compound & symmetry & theory & remark & result \\
\hline
trigonal Ta$_2$Ca$_4$O$_9$ & P-3c1 & HSE & - & clamped-ion dielectric permittivity ε(∞) 3.45; index of refraction 1.86; double refraction 0.029; normal-incidence reflectivity from ε$_∞$ 0.090; electronic polarizability 21.7 Å³ per formula unit \\
orthorhombic UBaSi$_2$O$_8$ & Cmcm & r²SCAN & has imaginary modes & clamped-ion dielectric permittivity ε(∞) 3.09; index of refraction 1.76; double refraction 0.046; normal-incidence reflectivity from ε$_∞$ 0.076; electronic polarizability 17.6 Å³ per formula unit; maximum polar-mode LO frequency ω$_{LO}$ 1258 1/cm \\
rhombohedral rubidium uranyl nitrate & R-3c & HSE & - & clamped-ion dielectric permittivity ε(∞) 2.38; index of refraction 1.54; double refraction 0.158; normal-incidence reflectivity from ε$_∞$ 0.046; electronic polarizability 18.2 Å³ per formula unit \\
orthorhombic AlBaH$_5$ & Pna2$_1$ & r²SCAN & - & clamped-ion dielectric permittivity ε(∞) 4.33; ε$_{ionic}$ 11.0; index of refraction 2.08; double refraction 0.025; normal-incidence reflectivity from ε$_∞$ 0.123; electronic polarizability 10.3 Å³ per formula unit \\